amorphous Ga2O3, Ga atom (neighbours O at 1.88, 1.94, 1.96 and 2.11 Å; H at 1.59 Å; nearest metal Ga at 2.88 Å; 1.59 Å from the defect) at an O vacancy holding one H (charge -1; as H on metal; the missing O was bonded to 3 Ga; nearest metals Ga at 1.5 Å, Ga at 1.7 Å, Ga at 2.0 Å, Ga at 3.1 Å and Ga at 3.3 Å) by r2SCAN ΔSCF (remark: not checked against measurements; a learned potential made the glass; metals trap two of the electrons; without the cell's charged background, about 0.2 eV higher per unit of positive charge) -> core-electron binding energy shift ΔCEBE of Ga 2p from the Ga mean in the defect-free film -0.31 eV
Al2O3 on GaN(0001), Ga atom (bonded to 4 N at 1.92 to 2.10 Å; 4.6 Å from the defect's centre; 1.5 Å into the GaN from the interface at the Ga face (0001) of GaN) at a Ga vacancy (charge -3; 6.1 Å into the GaN from the interface at the Ga face (0001) of GaN) in a stack by PBEsol ΔSCF on HSE06 geometries (remark: atoms' shifts narrowly missed their lab check; one small model of the interface; the glass has partly ordered) -> Ga 2p core-level shift (CLS) from the mean binding energy inside the GaN in the absence of the defect -0.74 eV, Ga 2p ΔBE (initial-state part, ref. mean BE inside GaN without the defect) -0.84 eV, final-state contribution to the Ga 2p binding-energy shift relative to the mean line inside defect-free GaN 0.10 eV
amorphous InGaO_x (In/Ga = 1/5), Ga atom (neighbours O at 1.81, 1.87 and 1.88 Å; H at 1.62 Å; nearest metal Ga at 3.09 Å; 1.62 Å from the defect) at an O vacancy holding two H (charge +2; as one H on metal and a hydroxyl; the missing O was bonded to 1 In and 2 Ga; nearest metals Ga at 1.8 Å, Ga at 1.9 Å, In at 2.5 Å, Ga at 3.2 Å and Ga at 3.6 Å) by LAK ΔSCF on r2SCAN geometries (remark: not checked against measurements; a learned potential made the glass; without the cell's charged background, about 0.2 eV higher per unit of positive charge) -> core-electron binding energy shift ΔCEBE of Ga 2p from the Ga mean in the defect-free film 0.59 eV